At the r²SCAN on HSE06 geometries level, a nickel-on-aluminum substitution in wurtzite aluminum nitride [P63mc] (charge -2, spin 1/2, about Cs symmetry, nucleus: Al with 4 N at 1.83 to 1.91 Å, 3.1 Å from the atom with the most spin, mean of 2 alike) (remark: the isotropic part lacks core polarization) shows an isotropic component of the aluminum-27 hyperfine interaction of 5.13 MHz and a ²⁷Al anisotropic hyperfine constant b (A∥ = a + 2b) of 0.61 MHz.